Simulation summary

Formula	Symmetry	Functional	Net moment [μB/atom]
Mn3Co4Ge	P4/mmm	r2SCAN meta-GGA	1.68